Calculated properties

* rhombohedral lanthanum aluminium oxide, gallium substituting for lanthanum (Ga(La)): r2SCAN with HSE06 band edges (remark: r2SCAN misplaces the host's 4f levels; the host's gap may be too narrow) E(0/2-) - E_VBM 3.25 eV, E_CBM - E(0/2-) 2.07 eV